r²SCAN run on Mg₃STe₂ [#12] finished: average distance from S to its 6 nearest neighbors = 2.738 angstrom